Calculated properties

- Pb3SnSeSTe2 (space group Cm), (1+1) SL: MACE-MPA-0 (machine-learned potential) largest normal-mode wavenumber at the simulation cell's Brillouin-zone center 162.1 1/cm
- Ga2SSe2 (space group I41md): PET-OMat-S (machine-learned potential) average volume per atom 28.8 A^3/atom
- TaFe2Ni2Zn (space group P-4m2), (2+2) SL: r2SCAN meta-GGA (remark: doubtful) average volume per atom 12.5 A^3/atom
- K2ScInO4 (space group P-6m2), (2+2) SL: HSE06 hybrid DFT volumetric mass density 4.431 g/cm³, mean nearest-neighbour (NN) spacing 2.318 Å, cell parameter a 3.263 Å, cell parameter along the c axis 24.54 Å, average distance between In and its 6 nearest neighbours 2.206 Å, average distance between Sc and its 6 nearest neighbours 2.168 Å
- Sc3Cu2 (space group P-3m1): r2SCAN meta-GGA average volume per atom 19.5 A^3/atom
- MgSiAsP (space group P-4), (2+2) SL: DFT (PBEsol) elastic Debye temperature θD 367.8 K
- In3Ga3P4As2 (space group C222), 2 + 2 superlattice: DFT (PBEsol) formation energy -0.26 eV atom⁻¹
- IrRhSi2 (space group P21/m), (1+1) SL: PBEsol+DMFT largest paramagnetic-state d-shell local moment at long times 0.000 Bohr magnetons, largest unscreened (instantaneous) d-shell local moment 1.153 Bohr magnetons, quasiparticle mass enhancement 1.022
- PtTe (space group P63/mmc): SevenNet-l3i5 (machine-learned potential) formation energy -0.23 eV atom⁻¹
- RbKH2S2O6 (space group P1), (1+1) SL: DFT-LDA (remark: doubtful: it includes the strain energy of another functional's geometry) formation energy -1.78 eV atom⁻¹
- ZrNbMo2Si2 (space group Pmn21): HSE06 hybrid DFT average volume per atom 15.9 A^3/atom
- BaNiS3 (space group P63/mmc): PBEsol+DMFT largest paramagnetic-state d-shell local moment at long times 0.027 Bohr magnetons, largest unscreened (instantaneous) d-shell local moment 1.103 Bohr magnetons
- Ca2HfTiSb4 (space group P21/m), 2 + 2 superlattice: vdW-DF (remark: doubtful: it includes the strain energy of another functional's geometry) formation energy -0.71 eV atom⁻¹
- Mg2SiGeO6 (space group C2/m), (1+1) SL: DFT (PBEsol) electron effective mass m* 0.35 m_0
- Mg4S2SeTe (space group P-4m2): DFT (PBEsol) average volume per atom 25.8 A^3/atom
- VMoC2 (space group P3m1), (2+2) SL: DFT (PBEsol) volumetric mass density 7.328 g/cm³, mean nearest-neighbour (NN) spacing 2.125 Å, cell parameter a 2.868 Å, cell parameter along the c axis 10.88 Å, average distance between Mo and its 6 nearest neighbours 2.179 Å, average distance between V and its 6 nearest neighbours 2.107 Å
- ZrScAl (space group P3m1), (2+2) SL: rVV10 average DOS within approximately ±0.4 eV of the Fermi level 1.107 states/eV per atom
- Cd2SeS (space group P3m1), (2+2) SL: HSE06 hybrid DFT bulk modulus B 54 GPa
- CaSn2S3 (space group P-3m1): PET-MAD-S 1.6 (machine-learned potential) elastic modulus C44 45.02 GPa, largest normal-mode wavenumber at the simulation cell's Brillouin-zone center 268.3 1/cm, Voigt-Reuss-Hill Poisson ratio ν_VRH 0.272, vL (polycrystal) 4.894 km s⁻¹, shear sound speed (polycrystalline) 2.739 km s⁻¹, elastic Debye temperature θD 312.6 K
- CaMgSbI, ultrathin sheet, 180°-twisted bilayer, I-on-Ca stacking: rVV10 IP 5.22 eV
- SnGeSi6 (space group I-4), 3 + 3 superlattice: GFN1-xTB (tight binding) average volume per atom 23.2 A^3/atom
- Ta2W (space group P4/mmm): DFT (PBEsol) formation energy -0.07 eV atom⁻¹
- ScTiGe (space group P4/nmm): DFT (PBEsol) average DOS within approximately ±0.4 eV of the Fermi level 0.893 states/eV per atom
- PdAu (space group P-3m1), (3+3) SL: r²SCAN-L average DOS within approximately ±0.4 eV of the Fermi level 0.806 states/eV per atom